Computed values

Q: What does HSE06 give for tantalum incorporated on the hafnium sublattice in ferroelectric orthorhombic HfO2 (charge -1, spin 1, about C1 symmetry, nucleus: Hf with 7 O at 2.05 to 2.26 Å, 3.51 Å from the atom with the most spin) (remark: hardly checked against measurements for such a metal; the electron may be partly the host's own; the isotropic part lacks core polarization)?
A: The principal ¹⁷⁷Hf hyperfine value (smallest in size) is 5.23 MHz, the principal ¹⁷⁷Hf hyperfine value (middle in size) is 5.52 MHz and the principal ¹⁷⁷Hf hyperfine value (largest in size) is 6.04 MHz.